Simulation summary

| formula | symmetry | theory | reflectance (450 nm) [%] | reflectance (550 nm) [%] | reflectance (633 nm) [%] | reflectance (650 nm) [%] |
|---|---|---|---|---|---|---|
| TiCoNiIn | F$\bar{4}$3m | r2SCAN meta-GGA | 51 | 39 | 54 | 55 |
| MgInSn$_2$ | Cmcm | r2SCAN meta-GGA | 80 | 76 | 75 | 75 |
| Zr$_3$SnN | Cmcm | r2SCAN meta-GGA | 44 | 46 | 49 | 51 |
| Ag$_4$Zn | I4/mmm | r2SCAN meta-GGA | 86 | 93 | 93 | 93 |
| ZrReSi | P-62m | r2SCAN meta-GGA | 54 | 53 | 51 | 51 |
| BaAu$_2$Si$_2$ | I4/mmm | r2SCAN meta-GGA | 48 | 48 | 42 | 44 |
| Ca2TaPt3Si4 | P-4m2 | r2SCAN meta-GGA | 48 | 56 | 54 | 56 |
| Sc$_2$Ni$_2$Rh$_4$B | I4/mmm | r2SCAN meta-GGA | 56 | 56 | 55 | 56 |
| ScMgCo | I4mm | r2SCAN meta-GGA | 46 | 52 | 50 | 49 |
| Sr$_2$CuAs$_2$ | C2/m | r2SCAN+rVV10 | 41 | 41 | 41 | 41 |
| NiGe | P6$_3$/mmc | r2SCAN meta-GGA | 52 | 59 | 55 | 56 |
| Cu$_2$Si | Cmcm | r2SCAN meta-GGA | 62 | 62 | 63 | 63 |
| YNbGa | P4/nmm | r2SCAN meta-GGA | 50 | 51 | 53 | 54 |
| Zr$_2$Mo | C2/m | r2SCAN meta-GGA | 54 | 54 | 52 | 53 |
| CaMg$_2$Pd$_2$Ge$_2$ | R$\bar{3}$m | r2SCAN meta-GGA | 36 | 44 | 59 | 61 |
| Ca$_3$Mg$_2$In$_2$ | Immm | r2SCAN meta-GGA | 52 | 69 | 69 | 68 |
| SrMgIn3 | I-4m2 | r2SCAN meta-GGA | 58 | 58 | 60 | 59 |
| BaSbBr | P2$_1$/m | r2SCAN+rVV10 | 32 | 43 | 47 | 46 |
| La$_2$AuSe | Cmcm | r2SCAN+rVV10 | 26 | 39 | 51 | 55 |
| Hf$_2$Ti$_3$Si$_4$ | P2$_1$/c | r2SCAN meta-GGA | 45 | 49 | 48 | 48 |
| RhAu$_6$Zn$_{12}$ | R$\bar{3}$m | r2SCAN meta-GGA | 68 | 71 | 69 | 69 |
| Ba2Pd4AuSn3 | P-4m2 | r2SCAN meta-GGA | 41 | 50 | 58 | 60 |
| TaNbPd2 | Pmmm | r2SCAN meta-GGA | 48 | 64 | 69 | 69 |
| Y$_4$Cu$_3$Ag | Pmmm | r2SCAN meta-GGA | 34 | 38 | 49 | 53 |